Ba1 Hf1 O6 Sr1 Ti1 in P4/mmm by r2SCAN meta-GGA (remark: doubtful: it includes the strain energy of another functional's geometry) => energy relative to the P42/mmc order -6.133 meV/atom